Ag3Cu, film with its surfaces parallel to the (110) planes, approximately 8 Å thick, {100} in cubic notation, with gold replacing the outermost silver by DFT-PBEsol => nearest-neighbor distance averaged over all atoms 2.673 Å, vertical distance between the top and bottom atoms 6.037 Å, nearest-neighbour separation between a substitutional atom and the host film 2.631 Å